First-principles data

| Formula | Space group | System | Theory | Percentage ratio of third-order to harmonic forces under classical thermal sampling | Four-phonon scattering as a percentage of all scattering of heat-carrying phonons | Percentage of lattice thermal conductivity from wave-like tunnelling |
|---|---|---|---|---|---|---|
| AgZn$_{2}$AlS$_{4}$ (silver zinc aluminum sulfide) | I$\bar{4}$2m, #121 | at 300 K | r²SCAN | 20 | 23 | 2 |